AlZnPtRu [F4̄3m], neutral aluminum on the ruthenium site, 32-atom simulation cell by r2SCAN => electronic DOS in a window of about ±0.4 eV centered on the Fermi energy 0.236 states/eV per atom
CrB-type AlZr [Cmcm], sodium replacing zirconium, 1 in every 12 substituted by HSE06 => electronic DOS in a window of about ±0.4 eV centered on the Fermi energy 0.519 states/eV per atom